First-principles data

Formula	Symmetry	Functional	Result
TlLuGeSe$_{3}$	P2$_{1}$/m	r2SCAN+rVV10	electron occupation of the 6s subshell per thallium atom 1.9; DOS-weighted average of E − E$_{VBM}$ over occupied Tl 6s states -4.89 eV; electron occupation of the 6p subshell per thallium atom 0.9; electron occupation of the 5d subshell per lutetium atom 1.9; electron occupation of the 4f subshell per lutetium atom 14; DOS-weighted average of E − E$_{VBM}$ over occupied Lu 4f states -4.80 eV
CuSc$_{6}$Se$_{3}$S$_{2}$	C2/m	DFT-r2SCAN	electron occupation of the 3p subshell per sulfur atom 4.8; E$_{F}$-referenced center of mass of the occupied S 3p partial DOS -5.37 eV
Tl$_{3}$In$_{3}$SnI$_{8}$	R-3m	r2SCAN+rVV10	electron occupation of the 6s subshell per thallium atom 2.0; DOS-weighted average of E − E$_{VBM}$ over occupied Tl 6s states -4.76 eV; electron occupation of the 6p subshell per thallium atom 1.0; electron occupation of the 5s subshell per indium atom 1.9; DOS-weighted average of E − E$_{VBM}$ over occupied In 5s states -3.01 eV; electron occupation of the 5p subshell per indium atom 1.0
Ba$_{2}$Ga	Pnma	DFT-r2SCAN	electron occupation of the 5p subshell per barium atom 6.0; E$_{F}$-referenced center of mass of the occupied Ba 5p partial DOS -14.15 eV; electron occupation of the 4s subshell per gallium atom 1.7; E$_{F}$-referenced center of mass of the occupied Ga 4s partial DOS -5.31 eV; electron occupation of the 4p subshell per gallium atom 3.3; E$_{F}$-referenced center of mass of the occupied Ga 4p partial DOS -0.66 eV
V$_{3}$W$_{3}$Cr	P-1	DFT-r2SCAN	electron occupation of the 3d subshell per vanadium atom 3.9; E$_{F}$-referenced center of mass of the occupied V 3d partial DOS -1.50 eV; electron occupation of the 5d subshell per tungsten atom 5.0; E$_{F}$-referenced center of mass of the occupied W 5d partial DOS -2.55 eV; electron occupation of the 3d subshell per chromium atom 5.2; E$_{F}$-referenced center of mass of the occupied Cr 3d partial DOS -1.65 eV
C$_{13}$H$_{9}$I$_{4}$N	P-1	r2SCAN+rVV10	electron occupation of the 2p subshell per carbon atom 2.7; DOS-weighted average of E − E$_{VBM}$ over occupied C 2p states -5.48 eV; electron occupation of the 1s subshell per hydrogen atom 0.6; DOS-weighted average of E − E$_{VBM}$ over occupied H 1s states -6.40 eV; electron occupation of the 2p subshell per nitrogen atom 2.4; DOS-weighted average of E − E$_{VBM}$ over occupied N 2p states -6.79 eV
V$_{11}$Ru	Immm	DFT-r2SCAN	electron occupation of the 3d subshell per vanadium atom 4.0; E$_{F}$-referenced center of mass of the occupied V 3d partial DOS -1.40 eV; electron occupation of the 4d subshell per ruthenium atom 7.3; E$_{F}$-referenced center of mass of the occupied Ru 4d partial DOS -3.11 eV
GdBrF$_{2}$	R-3m	r2SCAN+rVV10	electron occupation of the 5d subshell per gadolinium atom 1.1; DOS-weighted average of E − E$_{VBM}$ over occupied Gd 5d states -3.70 eV; electron occupation of the 4f subshell per gadolinium atom 7.1; DOS-weighted average of E − E$_{VBM}$ over occupied Gd 4f states -3.44 eV; electron occupation of the 4p subshell per bromine atom 5.4; DOS-weighted average of E − E$_{VBM}$ over occupied Br 4p states -0.89 eV
TaNbCrFe	F-43m	DFT-r2SCAN	electron occupation of the 5d subshell per tantalum atom 4.0; E$_{F}$-referenced center of mass of the occupied Ta 5d partial DOS -2.54 eV; electron occupation of the 4d subshell per niobium atom 4.3; E$_{F}$-referenced center of mass of the occupied Nb 4d partial DOS -2.61 eV; electron occupation of the 3d subshell per chromium atom 5.3; E$_{F}$-referenced center of mass of the occupied Cr 3d partial DOS -1.57 eV
Ba$_{3}$Ga$_{2}$N$_{4}$	Pnna	DFT-r2SCAN	electron occupation of the 5p subshell per barium atom 5.9; DOS-weighted average of E − E$_{VBM}$ over occupied Ba 5p states -12.40 eV; electron occupation of the 4s subshell per gallium atom 0.8; DOS-weighted average of E − E$_{VBM}$ over occupied Ga 4s states -7.13 eV; electron occupation of the 4p subshell per gallium atom 1.1; DOS-weighted average of E − E$_{VBM}$ over occupied Ga 4p states -3.13 eV
Be$_{2}$InO$_{2}$(PO$_{4}$)	C2/c	DFT-r2SCAN	electron occupation of the 2p subshell per oxygen atom 5.0; DOS-weighted average of E − E$_{VBM}$ over occupied O 2p states -2.73 eV
C$_{5}$H$_{8}$N$_{2}$O	P-1	r2SCAN+rVV10	electron occupation of the 2p subshell per nitrogen atom 3.8; DOS-weighted average of E − E$_{VBM}$ over occupied N 2p states -3.79 eV
Y$_{4}$W$_{2}$Ge$_{3}$C$_{3}$	C2/c	DFT-r2SCAN	electron occupation of the 4d subshell per yttrium atom 2.1; electron occupation of the 5d subshell per tungsten atom 4.8; E$_{F}$-referenced center of mass of the occupied W 5d partial DOS -3.28 eV; electron occupation of the 4s subshell per germanium atom 1.4; E$_{F}$-referenced center of mass of the occupied Ge 4s partial DOS -8.94 eV; electron occupation of the 4p subshell per germanium atom 2.9
Ba2AgSi3	Fddd	DFT-r2SCAN	electron occupation of the 5p subshell per barium atom 6.0; DOS-weighted average of E − E$_{VBM}$ over occupied Ba 5p states -13.63 eV; electron occupation of the 4d subshell per silver atom 9.8; DOS-weighted average of E − E$_{VBM}$ over occupied Ag 4d states -5.19 eV; electron occupation of the 3p subshell per silicon atom 3.5; DOS-weighted average of E − E$_{VBM}$ over occupied Si 3p states -2.57 eV
Nb$_{4}$SnC$_{2}$S	P-6m2	DFT-r2SCAN	electron occupation of the 2p subshell per carbon atom 3.2; E$_{F}$-referenced center of mass of the occupied C 2p partial DOS -4.89 eV; electron occupation of the 3p subshell per sulfur atom 4.5; E$_{F}$-referenced center of mass of the occupied S 3p partial DOS -5.88 eV
C$_{24}$H$_{34}$Cl$_{2}$N$_{4}$NiO$_{4}$P$_{2}$S$_{4}$	P-1	r2SCAN+rVV10	electron occupation of the 2p subshell per carbon atom 2.8; DOS-weighted average of E − E$_{VBM}$ over occupied C 2p states -5.92 eV; electron occupation of the 3p subshell per phosphorus atom 1.3; DOS-weighted average of E − E$_{VBM}$ over occupied P 3p states -6.84 eV; electron occupation of the 2p subshell per oxygen atom 4.4; DOS-weighted average of E − E$_{VBM}$ over occupied O 2p states -5.48 eV
Ta$_{2}$MoMn	Pmma	DFT-r2SCAN	electron occupation of the 5d subshell per tantalum atom 3.9; E$_{F}$-referenced center of mass of the occupied Ta 5d partial DOS -2.42 eV; electron occupation of the 4d subshell per molybdenum atom 5.4; E$_{F}$-referenced center of mass of the occupied Mo 4d partial DOS -2.21 eV; electron occupation of the 3d subshell per manganese atom 5.9; E$_{F}$-referenced center of mass of the occupied Mn 3d partial DOS -1.68 eV
bismuth vanadium tetraoxide (BiVO$_{4}$)	C2/c	DFT-r2SCAN	electron occupation of the 6s subshell per bismuth atom 1.8; DOS-weighted average of E − E$_{VBM}$ over occupied Bi 6s states -7.66 eV; electron occupation of the 6p subshell per bismuth atom 1.1; DOS-weighted average of E − E$_{VBM}$ over occupied Bi 6p states -3.60 eV; electron occupation of the 3d subshell per vanadium atom 3.0; DOS-weighted average of E − E$_{VBM}$ over occupied V 3d states -2.84 eV
Sr$_{5}$VN$_{5}$	Pbcm	DFT-r2SCAN	electron occupation of the 3d subshell per vanadium atom 3.2; DOS-weighted average of E − E$_{VBM}$ over occupied V 3d states -2.41 eV; electron occupation of the 2p subshell per nitrogen atom 4.6; DOS-weighted average of E − E$_{VBM}$ over occupied N 2p states -1.40 eV
AgZn2Ga8	P-1	DFT-r2SCAN	electron occupation of the 4p subshell per gallium atom 2.1; E$_{F}$-referenced center of mass of the occupied Ga 4p partial DOS -4.00 eV
LuVF$_{6}$	C2/m	r2SCAN+U	electron occupation of the 2p subshell per fluorine atom 5.6; DOS-weighted average of E − E$_{VBM}$ over occupied F 2p states -4.78 eV
CuMg$_{31}$O$_{32}$	P4/mmm	r2SCAN+U	electron occupation of the 3d subshell per copper atom 9.2; DOS-weighted average of E − E$_{VBM}$ over occupied Cu 3d states -3.72 eV; electron occupation of the 2p subshell per oxygen atom 5.5; DOS-weighted average of E − E$_{VBM}$ over occupied O 2p states -2.61 eV
Sr5Sn2Bi6	Pbam	r2SCAN+rVV10	electron occupation of the 5s subshell per tin atom 1.5; E$_{F}$-referenced center of mass of the occupied Sn 5s partial DOS -7.63 eV; electron occupation of the 5p subshell per tin atom 2.6; electron occupation of the 6s subshell per bismuth atom 1.8; E$_{F}$-referenced center of mass of the occupied Bi 6s partial DOS -10.72 eV; electron occupation of the 6p subshell per bismuth atom 4.2
Ti$_{3}$MoMn$_{4}$	P4/mmm	DFT-r2SCAN	electron occupation of the 3d subshell per titanium atom 2.9; E$_{F}$-referenced center of mass of the occupied Ti 3d partial DOS -1.85 eV; electron occupation of the 4d subshell per molybdenum atom 5.3; E$_{F}$-referenced center of mass of the occupied Mo 4d partial DOS -3.20 eV; electron occupation of the 3d subshell per manganese atom 5.9; E$_{F}$-referenced center of mass of the occupied Mn 3d partial DOS -1.86 eV